First-principles data

compound	symmetry	case	functional	remark	⁶⁹Ga isotropic hyperfine coupling [MHz]	Ga-69 dipolar hyperfine constant A_dip (A∥ = A_iso + 2A_dip) [MHz]
wurtzite GaN	P63mc, no. 186	As incorporated on the N sublattice neighboring B incorporated on the Ga sublattice, charge +1, spin 1/2, about Cs symmetry, nucleus: Ga with 3 N at 1.92 to 1.93 Å and 1 As at 2.31 Å, 2.31 Å from the atom with the most spin, mean of 2 alike	r2SCAN on HSE06 geometries	the isotropic part lacks core polarization; in a test radical the isotropic part was over 25% off the all-electron value	-36.2	4.02